- RbLiPb2Cl6 (P4/mmm), at 3 GPa: PBE electron effective mass 0.53 m_e
- defect chalcopyrite Al2HgS4: AM05 electron effective mass 0.26 m_e
- Al5InAs6 (P3m1), +1.2% shear deformation between [1-100] and [11-20]: PBEsol (remark: doubtful) electron effective mass 0.32 m_e
- Ca3BN2Br3 (R32), +3% (0001) biaxial strain: PBEsol electron effective mass 0.38 m_e
- SnGePCl, freestanding sheet, both in-plane lattice constants changed by +2.25%: PBE (remark: doubtful: the k-points may have missed a band edge, or a crossing of bands) electron effective mass 0.58 m_e
- B2NP (R3m): LAK electron effective mass 0.42 m_e
- Ta2O5 (Cmmm), -1% biaxial strain in the (001) plane: PBEsol (remark: doubtful) electron effective mass 0.39 m_e
- In3B2N5 (R3m): r2SCAN+SOC electron effective mass 0.11 m_e
- GeSi5C6 (P3m1): PBEsol electron effective mass 0.43 m_e
- ZrGeSi2O8 (C2/m), at 2 GPa: PBEsol electron effective mass 0.85 m_e
- TiHfPb2O6 (P4/mmm): revPBE (remark: doubtful) electron effective mass 0.80 m_e
- CdZn3S4 (P3m1), +2% biaxial strain in the (0001) plane, other dimensions held: TPSS electron effective mass 0.17 m_e